First-principles data

1. clean anatase TiO₂(101), O atom (bonded to Ru; one of 2 alike) of intact adsorbed RuO4, θ = 0.86 nm⁻²: HSE06 ΔSCF on r2SCAN+rVV10 geometries (remark: its lab check passed, but had no case like this; less sure, as electrons probably drifted into a level that the hole pulls down) O 1s binding energy (referenced to the vacuum level of the adsorbate-free surface, calibrated to one measured line) 538.22 eV, O 1s core-level shift with respect to the substrate line 2.58 eV
2. OH-terminated amorphous InGaZnO₄ (6.9 OH nm⁻²), surface O atom (bonded to Ga and In, and to Sn of the adsorbate; 1.2 Å below the adsorbate-free surface's top heavy atom) beside the adsorbed product of the step O-SnMe3* + H2O → O-SnMe2(OH)* + CH4 (earlier: SnMe4 binds at O-H and loses Me as CH4), θ = 0.86 nm⁻²: PBEsol ΔSCF on r2SCAN+rVV10 geometries (remark: its lab check passed, but had no case like this; one small patch, and a learned potential made the glass; the surface is metastable, as it has a lower form; the product may have lower forms) O 1s binding energy (referenced to the vacuum level of the adsorbate-free surface, calibrated to one measured line) 535.89 eV, O 1s core-level shift with respect to the substrate line 1.24 eV
3. bare Ge(100) slab with p(2×2) dimer buckling, O atom (bonded to C; O-C 1.14 Å; one of 5 alike) of intact adsorbed dicobalt hexacarbonyl tert-butylacetylene, θ = 0.78 nm⁻²: HSE06 ΔSCF on r2SCAN+rVV10 geometries (remark: its lab check passed, but had no case like this; partly dissociated, with a bond stretched by over 18%; less sure, as electrons probably drifted into a level that the hole pulls down) O 1s binding energy (referenced to the vacuum level of the adsorbate-free surface, calibrated to one measured line) 538.37 eV
4. α-cristobalite SiO₂(101) slab with single (Q3) silanols at a coverage of 4.9 nm⁻², surface O atom (bonded to Si, and to Cr of the adsorbate; 0.4 Å below the adsorbate-free surface's top heavy atom) beside the adsorbed product of the step O-H* + CrO2Cl2 → O-CrO2Cl* + HCl, θ = 0.61 nm⁻²: PBEsol ΔSCF on r2SCAN+rVV10 geometries (remark: its lab check passed, but had no case like this; the product may have lower forms; less sure, as electrons probably drifted into a level that the hole pulls down) O 1s binding energy (referenced to the vacuum level of the adsorbate-free surface, calibrated to one measured line) 538.22 eV, O 1s core-level shift with respect to the substrate line 0.28 eV
5. rutile SnO₂(110) bearing terminal and bridging OH at 4.7 and 4.7 nm⁻² respectively, surface O atom (bonded to H and Sn, and to Sn of the adsorbate; donating an H bond to O; 0.1 Å above the adsorbate-free surface's top heavy atom) beside the adsorbed product of the step (O)2Sn(NMe2)2* + H2O → (O)2Sn(NMe2)(OH)* + HNMe2 (earlier: Sn(NMe2)4 binds at O-H and loses NMe2 as HNMe2, then the grafted group loses NMe2 as HNMe2 to another O-H), θ = 0.78 nm⁻²: HSE06 ΔSCF on r2SCAN+rVV10 geometries (remark: its lab check passed, but had no case like this; one NMe2 had taken a further hydrogen beforehand, which the equation doesn't show; the product may have lower forms) O 1s binding energy (referenced to the vacuum level of the adsorbate-free surface, calibrated to one measured line) 537.19 eV, O 1s core-level shift with respect to the substrate line 1.16 eV
6. clean MgO(100), surface O atom (bonded to 5 Mg, and to Si of the adsorbate; 0.2 Å above the adsorbate-free surface's top heavy atom) beside intact adsorbed SiH2(NHtBu)2, θ = 0.71 nm⁻²: HSE06 ΔSCF on r2SCAN+rVV10 geometries (remark: its lab check passed, but had no case like this) O 1s binding energy (referenced to the vacuum level of the adsorbate-free surface, calibrated to one measured line) 535.08 eV, O 1s core-level shift with respect to the substrate line 1.38 eV
7. hydroxylated monoclinic ZrO2(001), with 7.5 bridging OH per nm², surface O atom (bonded to 2 Zr, and to Hf of the adsorbate; 0.2 Å below the adsorbate-free surface's top heavy atom; O-Zr 2.14 to 2.17 Å, O-adsorbate Hf 2.00 Å) beside the adsorbed product of the step O-H* + O-Hf(C5H5)(NMe2)2* → (O)2Hf(C5H5)(NMe2)* + HNMe2 (earlier: HfCp(NMe2)3 binds at O-H and loses NMe2 as HNMe2), coverage 0.93 per nm²: r2SCAN ΔSCF on r2SCAN+rVV10 geometries (remark: its lab check passed, but had no case like this; the product may have lower forms) O 1s binding energy (referenced to the vacuum level of the adsorbate-free surface, calibrated to one measured line) 535.58 eV, O 1s core-level shift with respect to the substrate line 0.56 eV, ΔBE_initial(O 1s) vs. substrate peak 0.39 eV, O 1s XPS shift due to final-state effects, measured from the substrate's own peak 0.17 eV
8. Si0.5Ge0.5(100)-(2×1), with one H on each dimer atom, O atom (in C4H9O; bonded to C, and to Si of the surface) of reacted tBuOH (split into C4H9O (on Si) and H (on Ge)), coverage 0.82 per nm²: PBEsol ΔSCF on r2SCAN+rVV10 geometries (remark: one random arrangement of the alloy; other products may be lower) O 1s binding energy (referenced to the vacuum level of the adsorbate-free surface, calibrated to one measured line) 536.20 eV
9. bare a-Al₂O₃ surface, surface O atom (bonded to 3 Al; 1.3 Å below the adsorbate-free surface's top heavy atom) beside intact adsorbed pyridine, θ = 0.90 nm⁻²: r2SCAN ΔSCF on r2SCAN+rVV10 geometries (remark: one small patch, and a learned potential made the glass; a bond of the surface opens) O 1s binding energy (referenced to the vacuum level of the adsorbate-free surface, calibrated to one measured line) 537.02 eV, O 1s core-level shift with respect to the substrate line 0.15 eV, ΔBE_initial(O 1s) vs. substrate peak 0.13 eV, O 1s XPS shift due to final-state effects, measured from the substrate's own peak 0.02 eV
10. (0001)-oriented wurtzite-phase ZnO, surface-hydroxylated to 5.6 bridging OH groups/nm², surface O atom (bonded to H and Zn, and to B of the adsorbate; donating an H bond to O; 0.6 Å above the adsorbate-free surface's top heavy atom) beside intact adsorbed BF3, θ = 0.92 nm⁻²: r2SCAN ΔSCF on r2SCAN+rVV10 geometries (remark: its lab check passed, but had no case like this; the slab has an unscreened polarization field; the slab's own field lowers the top's lines by roughly 0.2 eV against the substrate's; a bond of the surface opens) O 1s binding energy (referenced to the vacuum level of the adsorbate-free surface, calibrated to one measured line) 535.00 eV, O 1s core-level shift with respect to the substrate line 1.72 eV, ΔBE_initial(O 1s) vs. substrate peak 0.08 eV
11. C-type (bixbyite) Y₂O₃(111) without adsorbates, O atom (in C5H7O2; bonded to C, and to Y of the surface) of reacted acetylacetone (enol) (split into C5H7O2 (on Y) and H (on O)), θ = 0.52 nm⁻²: HSE06 ΔSCF on r2SCAN+rVV10 geometries (remark: its lab check passed, but had no case like this; other products may be lower) O 1s binding energy (referenced to the vacuum level of the adsorbate-free surface, calibrated to one measured line) 536.57 eV, O 1s core-level shift with respect to the substrate line 2.82 eV
12. pristine monoclinic HfO₂(001), surface O atom (bonded to 2 Hf; level with the adsorbate-free surface's top heavy atom) beside intact adsorbed B2H6, θ = 0.95 nm⁻²: HSE06 ΔSCF on r2SCAN+rVV10 geometries (remark: its lab check passed, but had no case like this; the surface is metastable, as it has a lower form; at best metastable, as a reacted form is lower; a bond of the surface opens) O 1s binding energy (referenced to the vacuum level of the adsorbate-free surface, calibrated to one measured line) 534.99 eV, O 1s core-level shift with respect to the substrate line -1.05 eV